Calculations on a two-dimensional structure of lead iodide (biaxial strain ε$_{∥}$ = +0.5%) with r2SCAN yield an electron affinity of 3.8 eV. Calculations on Cd3Sn2Se2Te3 [C2/m] with PET-OMat-S (machine-learned potential) yield a lowest optical phonon at the zone centre (negative if imaginary) of -35.82 cm⁻¹. With optB88-vdW, we obtain for BaZn$_{2}$O$_{3}$ [Immm, orthorhombic] a hole mass (harmonic mean over directions) of 0.961 m_e, a shear modulus (Hill average) of 52.53 GPa, a Young's modulus (Hill average) of 137.3 GPa, a Poisson's ratio (Hill average) of 0.307 and a longitudinal speed of sound in a polycrystal of 5.412 km/s. With PBEsol, we obtain for HfPd$_{7}$ [Fm$\bar{3}$m, cubic] (under 3 GPa pressure) a volume of 15 Å³ per atom. Experiment gives unstrained AgAlSe2 (chalcopyrite, I-42d) a = 5.968, c = 10.77 Å (298 K) and a density of 5.07 g/cm³ (X-ray). With HSE06, we obtain for chalcopyrite silver aluminum selenide (uniaxial strain ∥ [110]: +1.6%) a lattice constant a of 6.053 Å, a lattice constant c of 10.85 Å, a density of 4.892 g/cm³, a mean distance to the nearest neighbour of 2.467 Å, a shortest distance from Ag to its first shell of neighbours of 2.677 Å and a longest distance from Ag to its first shell of neighbours of 2.690 Å. Calculations on Ru3PtNiAl5 [P4mm] with HSE06 yield a theoretical band gap of 0.0 eV. With HSE06, we obtain for TaCo$_{3}$Al$_{2}$ [P4/mmm, tetragonal] (remark: doubtful: it includes the strain energy of another functional's geometry) a formation energy of -0.3 eV per atom. With HSE06, we obtain for Cs$_{3}$RhClF$_{5}$ [Cm, monoclinic] a density of 3.631 g/cm³, a mean distance to the nearest neighbour of 2.306 Å, a lattice constant a of 11.68 Å, a lattice constant b of 6.742 Å, a lattice constant c of 7.443 Å and a β of the conventional cell of 99.58 °. Calculations on ReW3Se7Te [P3m1] with rVV10 (remark: without LO-TO splitting) yield a highest zone-center phonon of 288 cm⁻¹. Calculations on Cd$_{2}$SbCl [R3m, rhombohedral] with PBEsol (remark: without LO-TO splitting) yield a highest zone-center phonon of 180 cm⁻¹. With SOGGA11, we obtain for CoC$_{4}$N$_{2}$H$_{4}$Br$_{2}$ [Cmmm, orthorhombic] a magnetic moment of 0.1 μB per atom. Calculations on Co$_{5}$CuTi$_{6}$ [Cmmm, orthorhombic] (-1% biaxial strain parallel to (100)) with r2SCAN (remark: doubtful) yield an energy relative to the unstrained cell of 2.519 meV/atom and a mean in-plane stress, positive in tension of -3.022 GPa. Calculations on C$_{4}$H$_{6}$O$_{2}$Te$_{2}$ [P$\bar{1}$, triclinic] with LDA (remark: doubtful: it includes the strain energy of another functional's geometry) yield a formation energy of -0.4 eV per atom. With PBEsol, we obtain for LaLuAl$_{2}$O$_{6}$ [P$\bar{3}$m1, trigonal] a hole mass (harmonic mean over directions) of 1.916 m_e and a median energy of the optical transitions of 9.598 eV. Calculations on ZnHg$_{3}$Se$_{2}$Te$_{2}$ [Cmm2, orthorhombic] with HSE06 yield a theoretical band gap of 0.3 eV. With HSE06, we obtain for indium(I) selenide [Fmm2, orthorhombic] a theoretical band gap of 0.0 eV.